Calculated properties

Calculations on LaNiAs2 (P4/nmm) with PET-OMat-S (machine-learned potential) yield a volume of 20.5 Å³ per atom. With r2SCAN, we obtain for aluminum niobate (AlNbO4) (C2/c) a volume of 9.5 Å³ per atom. Calculations on MgAs2 (Pna21) with r2SCAN yield a volume of 26.8 Å³ per atom. With SevenNet-l3i5+D3(BJ) (machine-learned potential), we obtain for Al4S4TeSe (Cm) a volume of 21.7 Å³ per atom. With bond-order (force field), we obtain for Cd3Zn2Te5 (Cm) a volume of 31.2 Å³ per atom. Calculations on Te4Bi3AsCl4 (Cm) with r2SCAN+D3(BJ) yield a volume of 31.8 Å³ per atom. Calculations on Co3Ir3Cu2Al6 (Pm) with r2SCAN (remark: doubtful) yield a volume of 13.4 Å³ per atom. With PET-OMat-S (machine-learned potential), we obtain for Rh3Co3Al2 (Pm) a volume of 12.8 Å³ per atom.